When Mg2CoTa2O8 (C2/c, no. 15) is calculated with DFT-HSE06, the max abs(m) in Co atomic spheres is 2.63 Bohr magnetons.
We ran DFT-HSE06 on Pb2CuCl6 (P2_1/c, no. 14) and found that its max abs(m) in Cu atomic spheres is 0.66 Bohr magnetons.
We ran DFT-HSE06 on Mn6O5F7 (Amm2, no. 38) and found that its max abs(m) in Mn atomic spheres is 3.61 Bohr magnetons and its max abs(m) in O atomic spheres is 0.10 Bohr magnetons.
When MgMn2O(PO4)2 (Pnma) is calculated with DFT-HSE06, the max abs(m) in Mn atomic spheres is 3.39 Bohr magnetons.
We ran DFT-HSE06 on AcInIO6 (P312, no. 149) and found that its max abs(m) in O atomic spheres is 0.13 Bohr magnetons and its max abs(m) in I atomic spheres is 0.11 Bohr magnetons.
When Sr2NbVO6 (I4/m) is calculated with DFT-HSE06, the max abs(m) in V atomic spheres is 1.47 Bohr magnetons.
When MgMnInCl5 (C2/c, no. 15) is calculated with DFT-HSE06, the max abs(m) in Mn atomic spheres is 4.35 Bohr magnetons.
We ran DFT-HSE06 on K2AgFeCl6 (P2_1/c, no. 14) and found that its max abs(m) in Fe atomic spheres is 4.10 Bohr magnetons.
When BaCrSn2F8 (P-1, no. 2) is calculated with DFT-HSE06, the max abs(m) in Cr atomic spheres is 3.00 Bohr magnetons.
We ran DFT-HSE06 on Ag6InF12 (R-3, no. 148) and found that its max abs(m) in Ag atomic spheres is 0.33 Bohr magnetons and its max abs(m) in F atomic spheres is 0.13 Bohr magnetons.
We ran DFT-HSE06 on AgNiCrF6 (P-31c) and found that its max abs(m) in Cr atomic spheres is 2.44 Bohr magnetons and its max abs(m) in Ni atomic spheres is 1.76 Bohr magnetons.
We ran DFT-HSE06 on HfGeVO6 (P4_2nm, no. 102) and found that its max abs(m) in V atomic spheres is 0.81 Bohr magnetons.
We ran DFT-HSE06 on Rb3Ag2CrCl9 (P-3m1, no. 164) and found that its max abs(m) in Cr atomic spheres is 2.82 Bohr magnetons, its max abs(m) in Ag atomic spheres is 0.18 Bohr magnetons and its max abs(m) in Cl atomic spheres is 0.15 Bohr magnetons.
When NaLi2PbF8 (P2/m, no. 10) is calculated with DFT-HSE06, the max abs(m) in F atomic spheres is 0.49 Bohr magnetons.
When Nb4VO12 (P1, no. 1) is calculated with DFT-HSE06, the max abs(m) in V atomic spheres is 0.75 Bohr magnetons.
We ran DFT-HSE06 on Y2Cu2O5 (Pna2_1, no. 33) and found that its max abs(m) in Cu atomic spheres is 0.71 Bohr magnetons and its max abs(m) in O atomic spheres is 0.14 Bohr magnetons.